We ran r²SCAN on the (100) facet of thoreaulite (SnTa$_2$O$_6$) (terminated by a half-occupied layer of Sn over O) and found that its calculated electronic band gap of the surface is 2.45 eV. When dilute-limit Ta incorporation in Ni3Sn-type Ni$_3$In is calculated with r²SCAN (remark: it replaces In), the heat of solution ΔH$_{sol}$ at the solubility limit is -0.05 eV and the volume change is -3.9 Å³ per solute atom. We ran DD-RSH-CAM on interstitial La (La$_{i}$) in cubic BaLa$_2$O$_4$ (Fd$\bar{3}$m, #227) and found that its transition level ε(3+/2+) measured from the VBM is 5.20 eV and its transition level ε(3+/2+) measured down from the CBM is 1.00 eV. When a (001)-oriented orthorhombic SrCo$_2$Sn$_8$ surface (Cccm, #66) (terminated by Sn over 2 Sn and, on the other side, terminated by Sr$_2$Sn$_2$ over Sn) is calculated with r²SCAN, the average surface energy of the two slab faces is 0.69 J/m^2 and the mean direction-averaged surface stress (tensile positive) is 1.0 N/m. We ran r²SCAN on the Ga-Zn pair (Ga$_{As}$–Zn$_{Ga}$) in GaAs (gallium arsenide) and found that its transition level ε(+/0) measured from the VBM is -0.04 eV, its transition level ε(0/-) measured from the VBM is 0.18 eV and its transition level ε(-/2-) measured from the VBM is 0.97 eV. When a (01$\bar{1}$5)-oriented delafossite silver indium oxide surface (terminated by a half-occupied layer of Ag over O, from the bulk band edges) is calculated with r²SCAN, the IP is 5.2 eV. We ran r2SCAN+rVV10 on triclinic C$_4$H$_{10}$BaN$_8$O$_6$ (P$\bar{1}$, #2) and found that its rigid-layer exfoliation energy is 234.7 meV/Å^2, its interlayer spacing in the crystal is 10.83 Å and its shortest interlayer contact distance d$_{min}$ is 1.68 Å. We ran r2SCAN with HSE06 band edges on La on the Ca site (La$_{Ca}$) in scheelite-type calcium selenate (chemical potentials set by the host's decomposition products) and found that its formation energy ΔE$_f$ with the Fermi level at the center of the bandgap is 0.29 eV. When a (100)-oriented orthorhombic Y$_3$RhSi$_2$ surface (Pnma, #62) (terminated by Si over Y) is calculated with r²SCAN, the surface energy per unit area is 1.3 J/m^2. We ran r²SCAN on the (21-31) surface of Zn2GeO4 (R-3) (ending in Zn over Zn and O) and found that its surface energy per unit area is 1.0 J/m^2. When Sc on the Mg site (Sc$_{Mg}$) in B8 magnesium telluride is calculated with HSE06, the transition level ε(+/0) measured from the VBM is 1.50 eV and the transition level ε(+/0) measured down from the CBM is 0.01 eV. We ran HSE06 on Zn on In's site in YMgInS4 (Imma) and found that its transition level ε(+/-) measured from the VBM is 0.55 eV and its transition level ε(+/-) measured down from the CBM is 1.17 eV. We ran HSE06 on a Na monovacancy (V$_{Na}$) in monoclinic Na$_2$BeSiO$_4$ (P2$_1$/c, #14) (atomic position 4e: 0.26, 0.68, 0.14) (remark: further charges may be stable) and found that its transition level ε(0/-) measured from the VBM is 0.66 eV and its transition level ε(0/-) measured down from the CBM is 5.86 eV. When rhombohedral CdBrCl (R3m, #160) is calculated with HSE06, the calculated monolayer band gap is 4.65 eV. When Y on the Ba site (Y$_{Ba}$) in B1 barium selenide is calculated with r2SCAN+rVV10 with HSE06 band edges, the transition level ε(+/0) measured from the VBM is 2.77 eV and the transition level ε(+/0) measured down from the CBM is 0.04 eV. We ran r2SCAN with HSE06 band edges on N vacancy in La5O2NS4 (C2/m) (in the growth that favours it most) (remark: further charges may be stable) and found that its formation energy ΔE$_f$ with the Fermi level at the center of the bandgap is -0.16 eV.